DFT results

Q: What does HSE06 give for FeMn$_{2}$O$_{3}$ in P-3m1, no. 164?
A: The net magnetic moment μ is 0.00 μ_B/atom.

Q: What does PBE give for a 2D sheet of SbVSe$_{4}$ (ε$_{yy}$ = +1.6%, other strain components zero, y in-plane and ⊥ shortest lattice vector)?
A: The net magnetic moment μ is 0.12 μ_B/atom.

Q: What does PW91 give for CrCuO$_{2}$ in C2/m, no. 12?
A: The net magnetic moment μ is 0.00 μ_B/atom.

Task: estimate the PBEsol result for NdS in Fm-3m, no. 225 (biaxially strained by +2% in the (001) plane, cell otherwise fixed).
Answer: net magnetic moment μ 1.86 μ_B/atom

Task: estimate the PBE result for Cu$_{5}$Co in P4/mmm, no. 123.
Answer: net magnetic moment μ 0.27 μ_B/atom

Task: estimate the PBE result for Fe$_{3}$Mn in Cmmm, no. 65.
Answer: net magnetic moment μ 1.82 μ_B/atom

Q: What does LDA give for MnCdTe$_{2}$ in P3m1, no. 156 (remark: not the ground state)?
A: The net magnetic moment μ is 1.25 μ_B/atom.

Task: estimate the revPBE result for Mn2AsBr in P3m1 (at 4 GPa).
Answer: net magnetic moment μ 0.00 μ_B/atom

Task: estimate the HSE06 result for MoVS2Te2 in P3m1.
Answer: net magnetic moment μ 0.17 μ_B/atom

Q: What does PBE give for Ni$_{2}$PdCo$_{2}$Fe$_{5}$ in P4/mmm, no. 123?
A: The net magnetic moment μ is 1.88 μ_B/atom.

Q: What does PBE give for CoBaSO in Cmcm, no. 63 (-2% equibiaxial strain in (100))?
A: The net magnetic moment μ is 0.75 μ_B/atom.

Experimentally, Ni (bcc, Im-3m) has a saturation moment per atom of 0.52 μB (film, grown on GaAs(100), thickness up to 3.5 nm).
Task: estimate the PBE result for body-centered cubic Ni.
Answer: net magnetic moment μ 0.59 μ_B/atom

Q: What does r2SCAN give for Co4NiPtCu2 in P2/m?
A: The net magnetic moment μ is 1.06 μ_B/atom.

Q: What does r2SCAN give for SnMn$_{2}$V in Ama2, no. 40 (remark: doubtful)?
A: The net magnetic moment μ is 1.05 μ_B/atom.

Task: estimate the PBEsol result for Co$_{4}$B$_{3}$ in C2/c, no. 15.
Answer: net magnetic moment μ 0.15 μ_B/atom

Task: estimate the PBE result for FeW$_{3}$ in R-3m, no. 166.
Answer: net magnetic moment μ 0.58 μ_B/atom